the C(CHC)CCCHCHCH ring adsorbed on Mo(321) was studied in rev-vdW-DF2, where its nearest surface Mo distance from adsorbate C equals 2.05 angstrom and its r_max(C–C), adsorbate-internal bonds equals 1.48 angstrom.